r2SCAN+rVV10 gives C24H18N6O2 in P-1, triclinic an average QTAIM charge of C of 0.27 e, an average QTAIM charge of H of 0.13 e, an average QTAIM charge of O of -1.24 e and an average QTAIM charge of N of -1.04 e.
r2SCAN+rVV10 gives PbInSe2Br in P21/m, monoclinic an effective electron mass at 9° to the c direction of 0.21 m_e, an effective electron mass at 9° to the a* axis of 0.60 m_e and an electron effective mass along [010] of 0.92 m_e.
r2SCAN gives CaPdAg in Imma a formation energy from the elements of -0.51 eV/atom.
r2SCAN predicts that Y2InSn2 in P4/mbm, tetragonal has an unscreened Drude plasma energy of 3.50 eV, a lowest-energy plasmon of 13.39 eV, a solar absorptance at zero transmittance of 43 %, a luminous transmittance of a 10 nm thick film of 20 %, a width of the hyperbolic frequency range of 0.00 eV and a mean imaginary dielectric constant ε₂ due to interband transitions at wavelengths of 800 to 2500 nm of 34.
r2SCAN+U predicts that elpasolite Rb2KCrF6 has a magnetization of 0.20 T.
r2SCAN+rVV10 predicts that Sr2BiS4 in Pbam has a resistivity–mean free path product along the worst axis of 52.2 ×10⁻¹⁶ Ω m².
r2SCAN+rVV10 predicts that Cs2Ag2HfTe4 in C222, orthorhombic has a main component V_zz of the EFG tensor at Cs of -3.37 ×10²¹ V/m², a η_Q(Cs) of 0.37, an unsigned quadrupole coupling constant (QCC) of Cs of 0.280 MHz, a highest-frequency Cs NQR line of 0.059 MHz, a main component V_zz of the EFG tensor at Hf of -1.65 ×10²¹ V/m² and a η_Q(Hf) of 0.11.
r2SCAN predicts that Mn6ZnP4 in P-6m2, hexagonal has a main component V_zz of the EFG tensor at Zn of 0.54 ×10²¹ V/m², a η_Q(Zn) of 0.64, an unsigned quadrupole coupling constant (QCC) of Zn of 1.58 MHz and a highest-frequency Zn NQR line of 0.444 MHz.
r2SCAN+U predicts that KFePdO4 in P2/m, monoclinic has a maximum integrated spin magnetization within an atomic sphere of 4.02 μB.
r2SCAN gives MgNiIrAl in F-43m, cubic an unscreened Drude plasma energy of 4.68 eV, a minimum unscreened plasma energy over polarizations of 4.16 eV, a lowest-energy plasmon of 18.56 eV, a −Re(ε)/Im(ε) at a wavelength of 633 nm of 0.53, a solar absorptance at zero transmittance of 36 % and a luminous transmittance of a 10 nm thick film of 31 %.
r2SCAN predicts that ZnGa4 in P-421c, tetragonal has a volume-normalized absorption cross section of a small nanosphere in water (400–700 nm) of 3.8 μm²/μm³ and a volume-normalized absorption cross section of a small nanosphere in water (700–1350 nm) of 1.1 μm²/μm³.
r2SCAN gives Pd3Zn5 in Fmmm a cell volume per atom of 14.0 Å³ per atom.
r2SCAN+U predicts that Li2YbVF8 in I-4, tetragonal has a density-of-states mass of conduction electrons of 32 m_e, a N_c at room temperature of 4.5e+21 cm⁻³, an E(next same-spin CB) − E(lowest CB) of 2.43 eV, a spin splitting between the conduction band edges of 3.48 eV, an effective mass of a hole (m*_h) of 21 m_e and a hole density-of-states effective mass of 9.9 m_e.
r2SCAN predicts that Fe2RhPt2 in C2/m has an elastic constant C44 of 95.1 GPa, an elastic constant C55 of 59.6 GPa, an elastic constant C66 of 122 GPa, an elastic constant C15 of 30.1 GPa, an elastic constant C25 of -22.7 GPa and an elastic constant C35 of -23.5 GPa.
r2SCAN gives Fe2Pt3 in Fdd2, orthorhombic a density of states at the Fermi level with spin-orbit coupling of 0.66 per eV per atom and a cohesive energy E_c including the spin-orbit interaction of 5.15 eV/atom.
r2SCAN gives CuAuSi in Fmmm, orthorhombic a partial DOS of Cu 3d states at E_F per eV and Cu atom of 0.047, a partial DOS of Au 5d states at E_F per eV and Au atom of 0.057 and a partial DOS of Si 3p states at E_F per eV and Si atom of 0.20.
r2SCAN predicts that Ag5Sn3 in Cmcm has an average QTAIM charge of Ag of -0.17 e and an average QTAIM charge of Sn of 0.28 e.
r2SCAN predicts that MnPdAs in P-62m, hexagonal has a partial DOS of Mn 3d states at E_F per eV and Mn atom of 0.14, a partial DOS of Pd 4d states at E_F per eV and Pd atom of 0.23, a partial DOS of As 4s states at E_F per eV and As atom of 0.056 and a partial DOS of As 4p states at E_F per eV and As atom of 0.35.
r2SCAN gives Sr2Rh4GaSn3 in P-4m2 an ε″ (interband, 3 eV) of 7.3 and an ε″ (interband, 5 eV) of 4.5.
r2SCAN+rVV10 predicts that C10H2Ag4O8 in P21/c has a density-of-states mass of conduction electrons of 7.1 m_e, a N_c at room temperature of 4.7e+20 cm⁻³, a ΔE to next CB of 0.00 eV, an effective mass of a hole (m*_h) of 2.4 m_e, a hole density-of-states effective mass of 2.6 m_e and a valence band effective density of states N_v at room temperature of 1.1e+20 cm⁻³.
r2SCAN gives AsPO5 in P212121, orthorhombic an energy offset between the first and second valence bands of 0.00 eV.
r2SCAN predicts that ordered Cs0.5Na0.5HgF4 in P-1, triclinic has an unsigned quadrupole coupling constant (QCC) of Na of 0.954 MHz and a highest-frequency Na NQR line of 0.536 MHz.
r2SCAN predicts that Ce4UN5 in I4/mmm, tetragonal has a first-neighbor distance r(U–N) of 2.35 Å and a first-neighbor distance r(Ce–N) of 2.48 Å.
r2SCAN predicts that PrAgAs2 in Pnma has an ε_1 at 633 nm of 12 and an absorptive part ε_2 of the complex permittivity for 633 nm light of 16.